Simulation summary

compound	space group	theory	remark	formation enthalpy [eV atom⁻¹]
Sn2Al2GaRhSc3	Amm2	N12	doubtful: it includes the strain energy of another functional's geometry	-0.75